Within EAM (force field), Au in Fm-3m is found to have a bulk modulus B_0 of 167 GPa. In experiments on it, the bulk modulus is 165 GPa. Within SevenNet-0 (machine-learned potential), SrPbO3 in Pm-3m is found to have a bulk modulus B_0 of 103 GPa.